According to r²SCAN, VNi6Al (space group Fm-3m) has a ρ_calc of 8.21 g/cm^3, an energy above the lowest-energy combination of other phases of 32 meV/atom, an atomisation energy per atom of 4.84 eV/atom and a Fermi-level density of states of 0.39 per eV per atom.